Crystal; Symmetry; Functional; Computed band gap [eV]
CuCrF6; P-1; HSE06; 3.1
Li5Sn2; R-3m; r2SCAN; 0.0
Th2Al2B9; I4/mmm; r2SCAN; 0.0
Ba2MgSi; P4/mmm; r2SCAN; 0.0